Task: estimate the MS2 result for HfTi3Si4 (Pm) (remark: doubtful: it includes the strain energy of another functional's geometry).
Answer: heat of formation -0.68 eV atom⁻¹

Task: estimate the DFT-PBEsol result for farringtonite (Mg3O8P2) (remark: doubtful: it includes the strain energy of another functional's geometry).
Answer: heat of formation -2.69 eV atom⁻¹
When it is measured, the formation enthalpy is -3780.7 kJ/mol (298 K).

Task: estimate the revTPSS result for Mg2S3Se2Zn3 (R3m) (remark: doubtful: it includes the strain energy of another functional's geometry).
Answer: heat of formation -0.95 eV atom⁻¹

Q: What does MACE-MPA-0+D3(BJ) (machine-learned potential) give for AlH4Rb (I-4m2)?
A: The heat of formation is -0.25 eV atom⁻¹.

Task: estimate the DFT (LDA) result for ordered GeS0.5Se0.5 (Pmn21) (remark: doubtful: it includes the strain energy of another functional's geometry).
Answer: heat of formation -0.27 eV atom⁻¹

Q: What does PBE+D3(BJ) give for Al2B2S7Sr (R32)?
A: The heat of formation is -0.95 eV atom⁻¹.

Task: estimate the PET-OMAD-S (machine-learned potential) result for InAlS3 (R-3).
Answer: heat of formation -0.83 eV atom⁻¹

Q: What does SevenNet-l3i5 (machine-learned potential) give for Co8TaTi3 (R3m)?
A: The heat of formation is -0.33 eV atom⁻¹.

Q: What does revTPSS give for CrFePtNi (Pmm2) (remark: doubtful: it includes the strain energy of another functional's geometry)?
A: The heat of formation is -0.09 eV atom⁻¹.

Q: What does PET-OMat-S (machine-learned potential) give for Co2Ni2SiGe3 (Pm)?
A: The heat of formation is -0.32 eV atom⁻¹.

Task: estimate the revPBE result for Co2FeMg (Fm-3m).
Answer: heat of formation 0.07 eV atom⁻¹

Q: What does DFT-PBE give for BrNNi2 (P-6m2)?
A: The heat of formation is 0.55 eV atom⁻¹.

Q: What does DFT (LDA) give for N7Sc6Y (R-3m)?
A: The heat of formation is -2.35 eV atom⁻¹.

Q: What does SevenNet-0 (machine-learned potential) give for CdCsI3 (Pm-3m)?
A: The heat of formation is -1.09 eV atom⁻¹.

Q: What does PBE+D2 give for ordered SnS1.25Se0.75 (Cm) (remark: doubtful: it includes the strain energy of another functional's geometry)?
A: The heat of formation is -0.44 eV atom⁻¹.

Q: What does AM05 give for LuTlTe2 (I4/mcm) (remark: doubtful: it includes the strain energy of another functional's geometry)?
A: The heat of formation is -0.74 eV atom⁻¹.